{"formula": "coincidence interface of Cu(111) with Ta-terminated WC-type TaN(0001)", "case": "matched at 4:3 surface cells, rotated by 30°, TaN strained by -0.6% and -0.6%", "xc": "RPBE", "remark": "not checked against measurements; an idealized interface", "W_cl inside Cu (interfacial Cu layer stays attached) [J/m2]": 2.21}
{"formula": "180° wall with an (010) wall plane in the polar o-phase (Pca2_1) of HfO2", "case": "with the tetragonal pattern kept and the polar layers in register, at -3% biaxial strain across the polar axis", "xc": "r2SCAN+rVV10", "remark": "not checked against measurements", "domain wall energy [mJ/m²]": 546.8, "E_b for whole-wall migration by one step, oxygen staying within its cation tetrahedron [mJ/m²]": 35.9, "critical field for rigid domain-wall motion at 0 K with oxygen remaining in its cation tetrahedron [MV/cm]": 2.4, "polarisation change across the wall, with oxygen remaining in its cation tetrahedron [μC/cm²]": 126.9, "normal expansion at the domain wall, δ_⊥ [pm]": 10}
{"formula": "ZrO2:Gd (Pca2₁, 6.25% cation-site substitution, 1.56% of O sites vacant for charge balance)", "case": "(001) film at -2% biaxial strain, one quasi-random Zr30Gd2O63 cell, uniform polarization reversal with the polar and spacer layers swapping roles", "xc": "DFT-r2SCAN", "remark": "not checked against measurements", "switching barrier E_b [meV per formula unit]": 25.6, "energy of the switched state relative to the initial state, with the dopant sites unchanged [meV per formula unit]": 12.9, "spontaneous polarization P_s (half the switched charge along c) [μC/cm²]": 51.4}
{"formula": "gas-phase dissociation NbMe4 → NbMe3 + CH3", "xc": "r2SCAN-D4//ωB97X-D3(BJ)", "remark": "not checked against measurements", "D_0 [eV]": 2.73}